clean Cu$_2$O(111) slab, O atom (bonded to C; accepting an H bond from O) of intact adsorbed hexafluoroacetylacetone (enol), 0.81 nm⁻² coverage; HSE06 ΔSCF on r²SCAN+rVV10 geometries (remark: not checked against measurements; another termination may be more stable; the surface is metastable, as it has a lower form; includes a rearrangement of the slab; at best metastable, as a reacted form is lower; less sure, as electrons probably drifted into a level that the hole pulls down); core-level O 1s binding-energy shift (relative to O bonded to C in gaseous Hhfac) -2.66 eV
bare (111)-oriented Ir, band of the rock of CH3 bonded to N (the highest in wavenumber of 3 such; one mode per cell) at the reacting site before the step SiMe3* → SiMe2* + Me* (earlier: SiMe3(NMe2) dissociates at its bond to NMe2), cell area 1.0 nm²; r²SCAN+rVV10; share of the named motion in the band 74 %
alpha-Al2O3 in R-3c, C on Al's site, net spin 1 μB at charge +2 and 0 μB at charge +1; r²SCAN (remark: such energies were too low in their lab check); vertical emission energy if radiative (electron capture at charge +2) 6.09 eV; vertical photoionization energy (hole release from charge +2) 1.06 eV
S-adsorbed Ge(100) (θ = 1.6 S/nm², clean starting surface: p(2×2), buckled dimers), reaction S(g) → S(surface), 1.28 nm² surface cell; r²SCAN+rVV10 (remark: this method missed its lab check on metals; a rebuilt layer, which a real surface needn't reach); mean reaction energy (from zero up to this coverage) -4.16 eV
cobalt in #194, vacancy-trapped carbon, FM, C coordinated by 5 Co; RPBE; Bader charge of C -0.79 e; Bader volume of C 9.0 Å³; magnetic moment of C 0.11 μB; change in total magnetic moment from the perfect crystal -3.3 μB
amorphous phase of In-Ga-Zn-O with 1:3:6 cation stoichiometry, Zn atom (bonded to 4 O; 3.94 Å from the defect) at interstitial H (charge +1; as a hydroxyl; nearest metals Zn at 2.4 Å, Zn at 2.4 Å, Zn at 2.6 Å, Ga at 2.8 Å and Zn at 2.8 Å); LAK on r²SCAN geometries (remark: such values missed their lab check; a learned potential made the glass; includes a lasting rearrangement of the glass); quadrupole coupling C_Q of ⁶⁷Zn -19.4 MHz
zinc-blende gallium phosphide in #216, Re incorporated on the Ga sublattice (Re$_{Ga}$), μ$_{tot}$(q = +1) = 1 μB, μ$_{tot}$(q = 0) = 0 μB; HISS (remark: such values missed their lab check); vertical emission energy if radiative (electron capture at charge +1) 1.90 eV; vertical photoionization energy (electron release from charge 0) 2.11 eV; vertical emission energy if radiative (hole capture at charge 0) 0.43 eV; vertical photoionization energy (hole release from charge +1) 0.64 eV
amorphous phase of In-Ga-Zn-O with 5:1:3 cation stoichiometry, O atom (bonded to 2 In and 2 Zn; 3.16 Å from the defect) at interstitial H (charge -1; as a hydroxyl; nearest metals In at 2.3 Å, Zn at 2.5 Å, In at 2.5 Å, In at 2.7 Å and Zn at 3.0 Å); r²SCAN (remark: not checked against measurements; a learned potential made the glass; metals trap two of the electrons, and in HSE06 such forms are almost never as stable as charge +1; includes a lasting rearrangement of the glass; without the cell's charged background, about 0.2 eV higher per unit of positive charge; with the core hole its sign may differ); initial-state O 1s binding-energy shift (relative to its element's mean in the defect-free film) 0.22 eV; initial-state O 1s binding-energy shift (relative to the same atom without the defect) 0.14 eV
a-InZnO (In:Zn = 1:5), O atom (bonded to 1 In and 3 Zn; 3.83 Å from the defect) at an O vacancy (charge +2; the missing O was bonded to 2 In and 2 Zn; nearest metals Zn at 2.0 Å, In at 2.4 Å, Zn at 2.6 Å, In at 2.9 Å and Zn at 3.3 Å); HSE06 on r²SCAN geometries (remark: such values missed their lab check; a learned potential made the glass); quadrupole coupling C_Q of ¹⁷O -2.42 MHz
thermal ALD of TiSi$_2$ with TiF$_4$ precursor followed by SiH$_4$ co-reactant on TiSi$_2$(021) (C49 phase, Si termination, a < c < b), doses: 10 Pa for 2 s then 100 Pa for 10 s, with 5 s purges; a mean-field microkinetic model on r²SCAN+rVV10//rev-vdW-DF2 (worse than guessing on published processes) (remark: this model missed its lab check; some by-products' volatility is assumed; self-limited growth); net Si growth per cycle (300 °C) 7.5 atoms/nm²; net Ti growth per cycle (300 °C) 3.8 atoms/nm²
wurtzite ZnO with Ca on 8.33% of the cation sites, (0001) film at -2% biaxial strain, one quasi-random Zn44Ca4O48 cell, uniform polarization reversal through the layered hexagonal structure; LDA (remark: the same calculation in r2SCAN+rVV10 missed its lab check; real films switch at far lower fields); intrinsic coercive field from the path's steepest slope (forward) 39.3 MV/cm; intrinsic coercive field from the path's steepest slope (backward) 39.6 MV/cm
boron nitride in #186, cleavage along the (10$\bar{1}$0) plane, wurtzite phase, interplanar distance 1.47 Å at the cut, each surface terminated by B and N; PBEsol on rescaled r²SCAN geometries (remark: not checked against measurements); relaxed work of separation (both faces together, in the 1×1 cell) 4.55 J/m²; rigid work of separation (both faces together, unrelaxed) 8.36 J/m²; peak traction (in rigid separation, estimated at r2SCAN's peak opening) 83.1 GPa
Bi_4 cluster on β-Si$_3$N$_4$(10$\bar{1}$0) with 4.5 NH$_2$ and 4.5 NH groups per nm², putative global minimum, unreacted with the surface; HSE06+D3(BJ)//r²SCAN+rVV10 (remark: the same calculation in r2SCAN+rVV10 missed its lab check); binding energy per atom against isolated adatoms (positive if bound) 1.87 eV; binding energy per atom against free atoms (positive if bound) 2.37 eV; energy to split into adsorbed clusters of 2 and 2 atoms 2.51 eV
α-cristobalite SiO$_2$(101) surface with 4.9 single silanol groups per nm², band of the O-H stretch of weakly hydrogen-bonded OH bonded to Si (one mode per cell) at the reacting site after the step O-H* + SiMe3(NC4H8) → O-SiMe2(NC4H8)* + CH4, cell area 1.6 nm²; PBEsol (remark: the product may have lower forms); mean length of the stretching bonds 0.981 Å
a free-standing (110) film of 6 cation layers cut from rutile (P42/mnm) TiO2, 2×1 cell, bare, doped with 1 Sr for Ti and 1 O vacancy per 38 Å² cell, dopants in the outermost cation layer; r²SCAN on r²SCAN+rVV10 geometries (remark: not checked against measurements); solution energy (taking up rock-salt SrO and giving off rutile TiO2) -0.482 eV per Sr; change on doping in the vacuum-level step (face near the dopants minus far face) -1.15 eV
Si(110), with one H on each top Si atom, etch step Br2(g) → Br (on a further Si) + Br (on the site's own Si), with the surface's Si-Si parted, and Si-H formed (the first reaction of Br2 near the Si-H end group's bond of (*Si)(*SiH)2SiH), 1.25 nm² cell; r²SCAN+rVV10 (remark: this method missed its lab check on barriers; a lower path may exist; another bond may react more easily); activation barrier (from the adsorbed state) 0.81 eV; transition-state energy (relative to the separated reactants) 0.52 eV; reverse barrier 1.08 eV
reaction Ru(PhEt)(chd)* → Ru(cyclo[CH2CHCHCHCHCH])(PhEt)* + H* on Ru(10-15) precovered with 1.2 PhEt per nm², 1.69 nm² cell, PhEt: ethylbenzene, chd: 1,3-cyclohexadiene; rev-vdW-DF2 (remark: this method missed its lab check on clean surfaces' barriers; an adsorbate's ring lies on the surface, and has nearly left its metal); activation barrier from the adsorbed reactant 0.38 eV
single Cu adatom on Al(111) with 0.25 ML Ni substituted into the top layer; transition-state theory on PBEsol (remark: not checked against measurements; a lower route may have been missed; the adatom is metastable, as it's lower once it enters or rearranges the surface; the clean slab's structure differs between functionals; the added element's arrangement is assumed; the prefactor is assumed, and may be tenfold off); rate per path of hopping in the easiest direction (25 °C) 2.1e-14 s⁻¹; rate per path of hopping in the easiest direction (100 °C) 5.5e-09 s⁻¹; rate per path of hopping in the easiest direction (250 °C) 0.0089 s⁻¹; rate per path of hopping in the easiest direction (400 °C) 26 s⁻¹
rhombohedral lanthanum aluminate in #167, oxygen divacancy (V$_{O}$–V$_{O}$), net charge 0 e; r²SCAN (remark: the vacancy's electrons may be shared out unevenly); Bader charge of O (mean over 2 atoms 4.0 Å from the defect's centre) -1.58 e
amorphous GeS2, one CH4 molecule; transition-state theory on r²SCAN+rVV10 (remark: not checked against measurements; a learned potential made the glass; uncertain by an order of magnitude or more; a real film may be far more permeable; in some cells the top is approximate, as no saddle converged, or what the saddle joins is unconfirmed, or the barrier is only a lower bound for its path, or one of the path's saddles is unconfirmed, so the barrier may be too low); log10 of the permeability in mol/(m s Pa) (dilute gas, 25 °C, median over 5 cells) -25.5; log10 of the permeability in mol/(m s Pa) (dilute gas, 200 °C, median over 5 cells) -21.3; log10 of the permeability in mol/(m s Pa) (dilute gas, 400 °C, median over 5 cells) -19.1
the gas-phase dissociative ionization e⁻ + YCl3(NHMe2) → YCl3⁺ + HNMe2 + 2 e⁻; CCSD(T)//ωB97X-D3(BJ) (remark: not checked against measurements); thermochemical threshold energy at 0 K 12.48 eV
Sr$_4$Hf$_3$O$_{10}$ member of the Ruddlesden-Popper homologous series, (001)-oriented film under -2% biaxial strain, space group P21/c, axes of the ideal Ruddlesden-Popper cell with a ≤ b; PBEsol on r²SCAN+rVV10 geometries (remark: not checked against measurements; the Ruddlesden-Popper cell can't hold tilts that may lower it); mean Born effective charge of Sr along a 2.39 e; mean Born effective charge of Sr along b 2.39 e; mean Born effective charge of Sr along c 2.75 e; mean Born effective charge of Hf along a 5.70 e; mean Born effective charge of Hf along b 5.70 e; mean Born effective charge of Hf along c 5.29 e
a-InZnO (In:Zn = 2:1), O atom (of a hydroxyl; neighbours In at 2.16 Å (which has 6 O), In at 2.17 Å (5 O), In at 2.33 Å (5 O); H at 0.990 Å; 0.99 Å from the defect) at interstitial H (charge +1; as a hydroxyl; nearest metals In at 2.6 Å, In at 2.6 Å, In at 2.7 Å, Zn at 2.8 Å and Zn at 2.9 Å); LAK on r²SCAN geometries (remark: such values missed their lab check; a learned potential made the glass); quadrupole coupling C_Q of ¹⁷O -5.59 MHz; field-gradient asymmetry η 0.31
the reaction AlH3I* + Cu* → AlH2I* + CuH* on Al/Cu-terminated θ-CuAl2(101); r²SCAN+rVV10//rev-vdW-DF2 (remark: this method puts whole depositions too far uphill); reaction energy (each species adsorbed separately) -0.12 eV
ruthenium replacing nickel at a Σ9 (221)/[1$\bar{1}$0] symmetrical tilt grain boundary in NiAl with the CsCl structure, number of solute atoms per unit GB area = 4.06 nm⁻²; LAK + Landauer transport (remark: the same calculation in r2SCAN missed its lab check on pure metals' clean boundaries; a lower structure may exist; the solute hardly binds there; the solute's site lies off the boundary plane; may not be converged); specific resistance added to the clean boundary's 0.020 fΩ m²; specific resistance 1.20 fΩ m²; mean electron reflection probability 55.9 %; Landauer conductance per area 0.4659 ×10¹⁵ S/m²
interstitially incorporated Zn in amorphous Si$_2$N$_2$O, E$_F$ at midgap; HSE06 on r²SCAN geometries (remark: not checked against measurements; a learned potential made the glass; no lower charge was tried; the guest binds to a flaw of the glass in some cells); most stable charge state 0.00 e
amorphous phase of GeSe$_2$, reaction Se-Se + H2S → Se-SH + H-Se of one molecule with one Se-Se bond, at one 2.34 Å bond picked for a low transition state and for a low product, with the attacked Se bonded to 1 Se and 1 Ge, and the leaving Se to 1 Se and 1 Ge at an angle of 101° to the bond; r²SCAN+rVV10 (remark: not checked against measurements; a learned potential made the glass; counted from a lower form of the glass); energy of the molecule beside the bond before it reacts (relative to the free gas and the empty glass) -0.48 eV
a-GaZnO (Ga:Zn = 1:2), Zn atom (bonded to 3 O at 1.83 to 1.94 Å), quenched, defect-free, sample ID 4; r²SCAN with semicore states (remark: such values missed their lab check; a learned potential made the glass); quadrupole coupling C_Q of ⁶⁷Zn 55.0 MHz
Co(Me-amd)2 adsorbed on Co/Si-terminated CoSi(100), Me-amd: N,N'-dimethylacetamidinate; RPBE//rev-vdW-DF2 (remark: the same calculation in rev-vdW-DF2 missed its lab check on binding energies); harmonic free energy of adsorption at 10 Pa (300 °C) -0.09 eV; harmonic free energy of adsorption at 10 Pa (400 °C) 0.29 eV
a shorted capacitor of polar (Pca21) ZrO2 (001) between Mo(110) electrodes, 8 cation planes thick, bcc Mo strained to fit the film, abrupt single-domain model, polarization counted from cubic fluorite, with 1 O removed for each outermost cation at its top interface; PBEsol on r²SCAN+rVV10 geometries (remark: not checked against measurements; an energy is sensitive to the k-mesh); energy difference between the polarities (polarized up minus down) 0.21 J/m²
V_N–F complex near the HfO$_2$/GaN(0001) interface, 1.5 Å from the HfO$_2$/Ga-face GaN(0001) interface (interface 1), on the GaN side; HSE06 (remark: one site in one model; shallow levels aren't counted; includes a wider rearrangement of the stack; its depth differs with its charge); stable charge with the Fermi level at the VBM of GaN 2 e; stable charge with the Fermi level at the CBM of GaN 0.00 e
exchange reaction InF3(g) + TiCl4(g) → InClF2(g) + TiCl3F(g); collision theory for hard spheres 5 Å across (remark: not checked against measurements; no saddle was found, and the real rate may be far lower; one step's saddle wasn't found in DFT; the pair may be trapped as a complex); log10 of an upper bound on the rate constant in cm³ molecule⁻¹ s⁻¹ (100 °C, high-pressure limit) -9.6; log10 of an upper bound on the rate constant in cm³ molecule⁻¹ s⁻¹ (200 °C, high-pressure limit) -9.6; log10 of an upper bound on the rate constant in cm³ molecule⁻¹ s⁻¹ (300 °C, high-pressure limit) -9.5; log10 of an upper bound on the rate constant in cm³ molecule⁻¹ s⁻¹ (400 °C, high-pressure limit) -9.5